First-principles data

compound, system, method, remark, result
otherwise hydrogen-covered silicon (001)-(2×1) surface, "reaction SiCl4(g) → SiCl3* + Cl* (dissociative adsorption) at the two atoms of one dimer (bare Ge and bare Ge), surface supercell of 2.36 nm²", RPBE//r2SCAN+rVV10, not checked against measurements, "pre-reaction adsorption energy, negative when bound 0.28 eV; energy of the product relative to the separated reactants -0.80 eV"
the gas-phase dissociative electron attachment e⁻ + ZnFI → ZnF + I⁻, -, PBE0-D3(BJ)//ωB97X-D3(BJ), not checked against measurements, thermodynamic energy threshold E_thr at 0 K 0.26 eV
amorphous InZnO_x (In/Zn = 5/1), "O atom (bonded to 4 In at 2.15 to 2.31 Å) (the lower in coupling of 2 such), no defects, quench #1", HSE06 on r2SCAN geometries, "such values missed their lab check; a learned potential made the glass; the sign means little, as η is near 1", C_Q (e²qQ/h) of ¹⁷O -2.51 MHz
a-SiO2 slab with 4.1 surface OH per nm², "reaction [C2F3O2]* + HfCl4 → Cl* + [C2F3O2]HfCl3 at a full inhibitor layer of CF3COOH (bound by CF3COOH + OH* → C2O2F3* + H2O; 3.4 per nm²), less one molecule per cell,, supercell area 1.45 nm², p_gas = 10 Pa", transition-state theory on ωB97M-V//r2SCAN+rVV10, not checked against measurements; one patch of a glass that a learned potential made; the slab has a lower form; with estimated vibrations, "log10 of the site-normalised net rate (s⁻¹) at 150 °C, parallel reactions not considered -4.7; log10 of the site-normalised net rate (s⁻¹) at 250 °C, parallel reactions not considered -3.9; log10 of the site-normalised net rate (s⁻¹) at 350 °C, parallel reactions not considered -3.4"